Computed values

r2SCAN+rVV10 with HSE06 band edges run on Pnma PtSi(011) on P63/mmc Al5C3N(0001) (remark: this method failed a lab check: a barrier's change between two metals on one substrate) finished: n-type Schottky barrier height = 0.43 eV, p-type Schottky barrier height = 1.87 eV